First-principles data

When a germanium-for-bismuth substitution (GeBi) (site 2 of 2) in bismuth selenide (Bi3Se4) [#166] (on 1 of 12 sublattice sites) is calculated with LDA (remark: doubtful), the N(E) within ~0.4 eV of EF is 0.331 states/eV per atom.
We ran optB88-vdW on a neutral copper self-interstitial (Cu_i) in potassium silver copper fluoride (K2AgCuF6) [#139] (30 atoms per supercell) and found that its N(E) within ~0.4 eV of EF is 0.348 states/eV per atom.
When a vanadium-for-niobium substitution (next to 2 Mo, 4 Nb and 8 Ti) in Ti5Nb5Mo2 intermetallic [#12] (dopant: V, 20%) is calculated with TASK, the N(E) within ~0.4 eV of EF is 1.240 states/eV per atom.
When a boron-for-tellurium substitution (BTe) in NaCl-type GaTe (on 1 of 16 sublattice sites) is calculated with r2SCAN+D3(BJ)-ATM+SOC, the N(E) within ~0.4 eV of EF is 0.350 states/eV per atom.
When Ir3Co intermetallic [#47] is calculated with WC, the N(E) within ~0.4 eV of EF is 1.128 states/eV per atom, the spin polarization near EF is -5.93 % and the max. atomic spin moment ms is 1.137 Bohr magnetons.
We ran PBEsol on W substituting for Ta (site 2 of 4) in Ta7Mo [P2/m] (1 in 28) and found that its N(E) within ~0.4 eV of EF is 1.170 states/eV per atom.
When a neutral vacant oxygen site (VO) in magnesium copper oxide (MgCu6O8) [#225] (30 atoms per supercell) is calculated with r2SCAN+D3(BJ), the N(E) within ~0.4 eV of EF is 0.455 states/eV per atom.
We ran PBEsol on a lead-for-germanium substitution (PbGe) (site 2 of 4) in lanthanum nickel copper germanide (La2NiCuGe4) [#5] (on 1 of 16 sublattice sites) and found that its N(E) within ~0.4 eV of EF is 0.360 states/eV per atom.